Calculated properties

With r²SCAN+D3(BJ), we obtain for a neutral selenium-on-sulfur antisite defect (SeS) (site 2 of 2) in Mo4S2Se5Te (space group Pm) (24-atom cell, from the pure elements) a ΔEf of 0.44 eV.

With BLYP, we obtain for a neutral Al-on-Co antisite in CoAl5 (space group I4/mcm) (24-atom cell, Co-rich) (remark: doubtful: it includes the strain energy of another functional's geometry) a ΔEf of 3.81 eV.

Calculations on a neutral Sc-on-In antisite in Sc3Pt4In (space group R-3m) (32-atom cell, from the pure elements) with HSE06 (remark: doubtful: it includes the strain energy of another functional's geometry) yield a ΔEf of -1.06 eV.

Calculations on a neutral sulfur-on-tellurium antisite defect (STe) (site 1 of 2) in Y8As3Te4S (space group R-3m) (32-atom cell, from the pure elements) with PBEsol yield a ΔEf of -0.72 eV.

With r²SCAN+D3(BJ)-ATM, we obtain for a neutral magnesium vacancy (Vac_{Mg}) in MgV2HfO6 (space group R3) (40-atom cell, from the pure elements) a ΔEf of 4.20 eV.

Calculations on neutral interstitial oxygen (O_{i}) in La8SiBi5 (space group I-4) (28-atom cell, from the pure elements) with r²SCAN+D3(BJ)-ATM (remark: doubtful: it includes the strain energy of another functional's geometry) yield a ΔEf of -5.02 eV.

With r²SCAN+SOC, we obtain for a neutral indium vacancy (VIn) (site 2 of 3) in In3Ga4AlAs8 (space group Cm) (32-atom cell, from the pure elements) (remark: doubtful: it includes the strain energy of another functional's geometry) a ΔEf of 3.52 eV.

With r²SCAN+rVV10, we obtain for a neutral chlorine vacancy (VCl) (site 2 of 2) in CaInCl3 (space group Cmcm) (30-atom cell, from the pure elements) a ΔEf of 4.44 eV.